rev-vdW-DF2 gives SiH3Cl adsorbed on Ru/Si-terminated CsCl-type RuSi(110) precovered with 3.1 PF3 per nm² (supercell area of 0.97 nm²) (remark: it may split as it lands) a shortest Si-Ru distance (adsorbate Si, surface Ru) of 2.39 Å, a shortest silicon-silicon bond from adsorbate to surface of 2.90 Å, a shortest H-Ru distance (adsorbate H, surface Ru) of 1.67 Å, a d_max(Si-H) within the adsorbate of 1.85 Å and a d(Si–Cl) in the adsorbate of 2.08 Å. rev-vdW-DF2 gives SiH3 adsorbed on the Ru(0001) surface precovered with 6.9 × 10^14 Cl atoms/cm² (supercell area of 1.02 nm²) a shortest Si-Ru distance (adsorbate Si, surface Ru) of 2.37 Å, a shortest H-Ru distance (adsorbate H, surface Ru) of 1.71 Å and a d_max(Si-H) within the adsorbate of 1.76 Å.